{"compound": "amorphous InGaZnO4", "system": "Ga atom (neighbours O at 1.82, 1.90, 1.93 and 2.16 Å; H at 1.79 Å; nearest metal Zn at 2.99 Å; 1.79 Å from the defect) at an O vacancy holding one H (charge +1; as H on metal; the missing O was bonded to 1 In, 2 Ga and 1 Zn; nearest metals Ga at 1.9 Å, Zn at 2.1 Å, In at 2.3 Å, Ga at 2.5 Å and Ga at 2.9 Å)", "method": "HSE06 on r²SCAN geometries", "remark": "such values missed their lab check; a learned potential made the glass", "nuclear quadrupole coupling constant C_Q of ⁷¹Ga [MHz]": 21.2, "ηQ": 0.69}